Formula  Space group  Case  Functional  Volume per atom [Å³ per atom]
BeHgZn2S4  R3m  -  BEEF-vdW  20.5
Cu2HgSiS3Se  Cm  -  MACE-MPA-0 (machine-learned potential)  20.7
BaRu2Ga5  Immm  biaxially strained by -0.5% in the (001) plane  GGA-PBEsol  19.1
Pb2SnSSe2  Imm2  -  GGA-PBEsol  26.8